Within HSE06 on r²SCAN geometries, a Zn atom (bonded to 4 O; 3.20 Å from the defect) at an O vacancy (charge 0; the missing O was bonded to 4 Zn; nearest metals Zn at 1.7 Å, Zn at 1.7 Å, Zn at 1.8 Å, Zn at 2.4 Å and Zn at 3.2 Å) in amorphous In-Zn oxide (In:Zn = 1:5) (remark: such values missed their lab check; a learned potential made the glass) is found to have a ⁶⁷Zn NMR quadrupolar coupling parameter C_Q of 17.2 MHz.
A Zn atom (with a share of the trapped electrons; neighbours O at 2.03, 2.06 and 2.06 Å; nearest metal Zn at 2.45 Å; 2.31 Å from the defect) at interstitial H (charge -1; as a hydroxyl; nearest metals Zn at 2.3 Å, Zn at 2.5 Å, Zn at 2.5 Å, Zn at 2.6 Å and Zn at 2.9 Å) in amorphous In-Ga-Zn oxide (In:Ga:Zn = 1:1:4) was studied in LAK on r²SCAN geometries (remark: such values missed their lab check; a learned potential made the glass; metals trap two of the electrons, and in HSE06 such forms are almost never as stable as charge +1; includes a lasting rearrangement of the glass), where its ⁶⁷Zn NMR quadrupolar coupling parameter C_Q equals -14.1 MHz and its ηQ equals 0.25.
Within r²SCAN, a Zn atom (bonded to 3 O and 1 H; to 4 O without the defect; 1.66 Å from the defect) at an O vacancy holding one H (charge -1; as H on metal; the missing O was bonded to 1 In, 1 Ga and 2 Zn; nearest metals In at 2.0 Å, Zn at 2.0 Å, Zn at 2.1 Å, Ga at 2.2 Å and Zn at 3.4 Å) in amorphous indium gallium zinc oxide with an atomic ratio of In:Ga:Zn = 1:1:2 (remark: such values missed their lab check; a learned potential made the glass; metals trap two of the electrons, and in HSE06 such forms are almost never as stable as charge +1) is found to have a ⁶⁷Zn NMR quadrupolar coupling parameter C_Q of -20.0 MHz and a ηQ of 0.88.
Within LAK on r²SCAN geometries, a Zn atom (bonded to 6 O; to 5 O without the defect; 3.63 Å from the defect) at an O vacancy with one H 3.4 Å away (charge -1; as H on metal; the missing O was bonded to 3 In and 1 Zn; the metals nearest to the vacant site are Zn at 1.6 Å, In at 1.9 Å, In at 1.9 Å, In at 2.8 Å and In at 3.4 Å) in amorphous oxide of In and Zn in the atomic ratio 1:1 (remark: such values missed their lab check; a learned potential made the glass; it may ionize in a larger cell; metals trap two of the electrons, and in HSE06 such forms are almost never as stable as charge +1) is found to have a ⁶⁷Zn NMR quadrupolar coupling parameter C_Q of 24.4 MHz.
A Zn atom (bonded to 4 O at 1.93 to 2.01 Å) in amorphous oxide of In and Zn in the atomic ratio 1:3 (non-defective cell, melt-quench realization 7) was studied in r²SCAN with semicore states (remark: such values missed their lab check; a learned potential made the glass; the sign means little, as η is near 1), where its ⁶⁷Zn NMR quadrupolar coupling parameter C_Q equals -16.0 MHz.
Within LAK on r²SCAN geometries, a Zn atom (bonded to 5 O; to 6 O without the defect; 3.69 Å from the defect) at an O vacancy holding two H (charge +2; as one H on metal and a hydroxyl; the missing O was bonded to 2 Ga and 1 Zn; nearest metals Ga at 1.7 Å, Ga at 1.9 Å, Zn at 2.3 Å, Zn at 2.7 Å and Ga at 3.4 Å) in amorphous oxide of Ga and Zn in the atomic ratio 1:1 (remark: such values missed their lab check; a learned potential made the glass) is found to have a ⁶⁷Zn NMR quadrupolar coupling parameter C_Q of 17.6 MHz.
A Zn atom (bonded to 3 O; to 4 O without the defect; 2.29 Å from the defect) at an O vacancy (charge +2; the missing O was bonded to 1 Ga and 2 Zn; nearest metals Zn at 2.2 Å, Zn at 2.3 Å, Ga at 2.7 Å, Ga at 3.1 Å and Zn at 3.3 Å) in amorphous oxide of Ga and Zn in the atomic ratio 1:5 was studied in HSE06 on r²SCAN geometries (remark: such values missed their lab check; a learned potential made the glass; includes a lasting rearrangement of the glass), where its ⁶⁷Zn NMR quadrupolar coupling parameter C_Q equals 54.5 MHz.
Within HSE06 on r²SCAN geometries, a Zn atom (neighbours O at 1.83, 1.93 and 1.95 Å; nearest metal Zn at 2.93 Å; 2.17 Å from the defect) at an O vacancy (charge +2; the missing O was bonded to 2 Ga and 1 Zn; nearest metals Zn at 2.2 Å, Ga at 2.9 Å, Ga at 3.4 Å, Ga at 3.4 Å and Zn at 3.4 Å) in amorphous oxide of Ga and Zn in the atomic ratio 2:1 (remark: such values missed their lab check; a learned potential made the glass; includes a lasting rearrangement of the glass) is found to have a ⁶⁷Zn NMR quadrupolar coupling parameter C_Q of 53.6 MHz and a ηQ of 0.33.
Within LAK on r²SCAN geometries, a Zn atom (bonded to 4 O; 2.07 Å from the defect) at an O vacancy (charge 0; the missing O was bonded to 4 Zn; nearest metals Zn at 1.6 Å, Zn at 1.6 Å, Zn at 1.7 Å, Zn at 2.1 Å and Ga at 3.5 Å) in amorphous indium gallium zinc oxide with an atomic ratio of In:Ga:Zn = 5:1:6 (remark: such values missed their lab check; a learned potential made the glass) is found to have a ⁶⁷Zn NMR quadrupolar coupling parameter C_Q of 32.2 MHz.
Within LAK on r²SCAN geometries, a Zn atom (bonded to 4 O; 1.96 Å from the defect) at an O vacancy with one H 2.1 Å away (charge -1; as H on metal; the missing O was bonded to 1 Ga and 3 Zn; the metals nearest to the vacant site are Ga at 1.7 Å, Zn at 1.8 Å, Zn at 2.0 Å, Zn at 2.6 Å and Zn at 2.7 Å) in amorphous InGaZnO4 (cooled at 270 K/ps) (remark: such values missed their lab check; a learned potential made the glass; it may ionize in a larger cell; metals trap two of the electrons, and in HSE06 such forms are almost never as stable as charge +1; includes a lasting rearrangement of the glass) is found to have a ⁶⁷Zn NMR quadrupolar coupling parameter C_Q of 30.0 MHz.
A Zn atom (bonded to 4 O at 1.92 to 2.09 Å) in amorphous indium gallium zinc oxide with an atomic ratio of In:Ga:Zn = 1:2:1 (non-defective cell, melt-quench realization 7) was studied in LAK on r²SCAN geometries (remark: such values missed their lab check; a learned potential made the glass), where its ⁶⁷Zn NMR quadrupolar coupling parameter C_Q equals -22.7 MHz.
A Zn atom (bonded to 3 O; to 4 O without the defect; 2.77 Å from the defect) at an O vacancy (charge +2; the missing O was bonded to 1 Ga and 2 Zn; nearest metals Zn at 2.0 Å, Ga at 2.4 Å, Zn at 2.7 Å, Zn at 2.8 Å and Ga at 3.3 Å) in amorphous indium gallium zinc oxide with an atomic ratio of In:Ga:Zn = 2:1:3 was studied in LAK on r²SCAN geometries (remark: such values missed their lab check; a learned potential made the glass; includes a lasting rearrangement of the glass), where its ⁶⁷Zn NMR quadrupolar coupling parameter C_Q equals 47.6 MHz.
Within HSE06 on r²SCAN geometries, a Zn atom (bonded to 4 O; 3.50 Å from the defect) at interstitial H (charge -1; as H on metal; nearest metals Ga at 1.5 Å, Ga at 2.7 Å, Ga at 2.8 Å, Ga at 3.2 Å and Zn at 3.4 Å) in amorphous oxide of Ga and Zn in the atomic ratio 5:1 (remark: such values missed their lab check; a learned potential made the glass; usually not the lowest form at this charge; the sign means little, as η is near 1) is found to have a ⁶⁷Zn NMR quadrupolar coupling parameter C_Q of -20.1 MHz.
A Zn atom (neighbours O at 1.95, 1.97 and 2.01 Å; H at 1.72 Å; nearest metal Zn at 2.89 Å; 1.7 Å from the defect) at an O vacancy holding two H (charge 0; as two H on metals; the missing O was bonded to 1 Ga and 3 Zn; nearest metals Zn at 1.7 Å, Zn at 2.0 Å, Ga at 2.3 Å, Zn at 2.9 Å and Ga at 3.2 Å) in amorphous indium gallium zinc oxide with an atomic ratio of In:Ga:Zn = 1:3:2 was studied in LAK on r²SCAN geometries (remark: such values missed their lab check; a learned potential made the glass), where its ⁶⁷Zn NMR quadrupolar coupling parameter C_Q equals -12.5 MHz and its ηQ equals 0.11.
Within r²SCAN, a Zn atom (bonded to 3 O; to 4 O without the defect; 2.01 Å from the defect) at an O vacancy holding one H (charge -1; as H on metal; the missing O was bonded to 1 Ga and 3 Zn; nearest metals Zn at 1.5 Å, Ga at 1.7 Å, Zn at 2.0 Å, Zn at 2.3 Å and Ga at 3.4 Å) in amorphous indium gallium zinc oxide with an atomic ratio of In:Ga:Zn = 1:3:6 (remark: such values missed their lab check; a learned potential made the glass; metals trap two of the electrons, and in HSE06 such forms are almost never as stable as charge +1) is found to have a ⁶⁷Zn NMR quadrupolar coupling parameter C_Q of -16.9 MHz and a ηQ of 0.81.
A Zn atom (bonded to 4 O at 1.89 to 1.99 Å) in amorphous indium gallium zinc oxide with an atomic ratio of In:Ga:Zn = 2:1:2 (non-defective cell, melt-quench realization 7) was studied in LAK on r²SCAN geometries (remark: such values missed their lab check; a learned potential made the glass), where its ⁶⁷Zn NMR quadrupolar coupling parameter C_Q equals -15.9 MHz.